Calculated properties

With r²SCAN, we obtain for LuNiAl (P-62m) a reflectance (450 nm) of 54 %, a reflectance (550 nm) of 53 %, a reflectance (633 nm) of 49 % and a reflectance (650 nm) of 48 %. With r²SCAN, we obtain for Mg3PtIn (Pmmn) a reflectance (450 nm) of 68 %, a reflectance (550 nm) of 69 %, a reflectance (633 nm) of 72 % and a reflectance (650 nm) of 72 %. Calculations on La2AgAuGe2 (P3m1) with r²SCAN yield a reflectance (450 nm) of 47 %, a reflectance (550 nm) of 46 %, a reflectance (633 nm) of 54 % and a reflectance (650 nm) of 56 %. Calculations on Ca3Zn4Ge4 (Immm) with r²SCAN yield a reflectance (450 nm) of 53 %, a reflectance (550 nm) of 48 %, a reflectance (633 nm) of 43 % and a reflectance (650 nm) of 42 %. Calculations on Y2IrSi (Amm2) with r²SCAN yield a reflectance (450 nm) of 55 %, a reflectance (550 nm) of 54 %, a reflectance (633 nm) of 55 % and a reflectance (650 nm) of 57 %. Calculations on MnCoIr2 (I-4m2) with r²SCAN yield a reflectance (450 nm) of 65 %, a reflectance (550 nm) of 63 %, a reflectance (633 nm) of 63 % and a reflectance (650 nm) of 64 %. With r²SCAN, we obtain for HfZrFeCu (F-43m) a reflectance (450 nm) of 43 %, a reflectance (550 nm) of 47 %, a reflectance (633 nm) of 50 % and a reflectance (650 nm) of 50 %. Calculations on LaPdSb (P6_3/mmc) with r2SCAN+rVV10 yield a reflectance (450 nm) of 43 %, a reflectance (550 nm) of 41 %, a reflectance (633 nm) of 54 % and a reflectance (650 nm) of 55 %.